Computed values

* Zr₂TiSnS₈ [P2/m], Te replacing S (site 2 of 4), 1/16 substitution: r2SCAN-L (remark: doubtful: it includes the strain energy of another functional's geometry) substitution energy 1.2 eV
* SrInAlGe₂ [P3m1], Tl replacing Al, 1/9 substitution: r2SCAN substitution energy 0.7 eV
* BaCaZnS3 [Cmcm], Hg substituting for Zn, 1 in 6: PBEsol substitution energy 1.3 eV
* NaLiBa₂H₆ [P4/mmm], Mg replacing Na, 1/4 substitution: HSE06 (remark: doubtful: it includes the strain energy of another functional's geometry) substitution energy 0.2 eV
* Ti₂Sn₃Se₁₀ [P1̄], I replacing Se (site 2 of 5), 1/20 substitution: LDA (remark: doubtful: it includes the strain energy of another functional's geometry) substitution energy -0.7 eV
* CaCo₂SiGe [I4mm], Sn replacing Si, 1/5 substitution: LDA (remark: doubtful: it includes the strain energy of another functional's geometry) substitution energy 1.5 eV
* GaB₂P₃ [P3m1], Zn replacing Ga (site 1 of 2), 1/8 substitution: HSE06 (remark: doubtful: it includes the strain energy of another functional's geometry) substitution energy 0.1 eV
* Ti₄Cu₂O [Fd3̄m], Fe replacing Ti (6-fold site), 1/16 substitution: r2SCAN (remark: doubtful: the cells may be in different spin or electronic states, so their differences needn't come from the stated change) substitution energy 0.8 eV